DFT results

We ran r2SCAN + a Boltzmann size-effect model on RuSb (space group Pnma) ((110) top surface, current along [001], single crystal with fully diffuse surfaces) (remark: not checked against measurements; its bulk resistivity comes from a calculation that missed its lab check) and found that its ρ_film (5 nm, 295 K) is 86.9 μΩ-cm, its ρ_film (10 nm, 295 K) is 79.0 μΩ-cm and its ρ_film (20 nm, 295 K) is 75.2 μΩ-cm.